Calculated properties

Within r2SCAN meta-GGA, rutile platinum(IV) oxide is found to have a net magnetic moment μ of 0.00 μB per atom.